{"formula": "SnCs2Cl4Br2", "sg": "I4/mmm", "case": "(100) slab, 3.8 Å thin film", "xc": "HSEsol", "computed band gap [eV]": 3.89}